Calculated properties

[r2SCAN] CuAs2PtO6 (R3): magnetic moment = 0.10 μ_B/atom